DFT results

[DFT-r2SCAN] Si-site P complexed with H in the vicinity of the Si(001)–Si3N4 interface, distance from interface 1 into the Si: 9.3 Å (remark: one site in one model; the passivant doesn't stay bonded at the defect; its depth differs with its charge; not checked against measurements): E_b (relative to H_i at 8.5 Å depth in Si, E_F = E_V + E_g/2 of Si, positive if bound) = 0.19 eV, binding energy E_B in the n-type limit (E_F at the Si CBM, reference: H interstitial 8.5 Å into the Si, positive means bound) = 0.66 eV